Computed values

formula  space group  case  functional  remark  A_iso(¹¹⁵In) [MHz]  axial component of the ¹¹⁵In hyperfine tensor, (A∥ − a_iso)/2 [MHz]
bixbyite In2O3  Ia-3  Co on In's site, charge +1, spin 1/2, on the In site with 6 O at a mean 2.18 Å, about S6 symmetry, nucleus: In with 6 O at 2.17 to 2.21 Å, 5.07 Å from the atom with the most spin, mean of 6 alike  r2SCAN on HSE06 geometries  the isotropic part lacks core polarization  -0.85  0.12
InGaZnO4  P2/m, #10  fluorine at the oxygen position adjacent to lithium at the zinc position (FO–LiZn), Ga and Zn ordered in rows, charge +2, spin 1, on the O site with 3 In and 1 Zn at a mean 2.12 Å, about C1 symmetry, nucleus: In with 6 O at 2.14 to 2.23 Å, 4.56 Å from the atom with the most spin  DD-PBE0 on HSE06 geometries  the isotropic part lacks core polarization  -14.2  0.23